Crystal; Symmetry; Functional; Result
tetragonal Ni₂HfB₂; #139; DFT (r2SCAN); energy of formation -0.7 eV/atom
Cu3Au-type Zn₃Mn; -; DFT (r2SCAN); net moment 0.0 μB/atom
HfZr5Zn4; P4/mmm; r2SCAN with the coupling to phonons; Sommerfeld coefficient γ in r2SCAN 22.66 mJ/(mol K²)
Sr2BiScO6; P21/c; r2SCAN+rVV10; volume 14 Å³/atom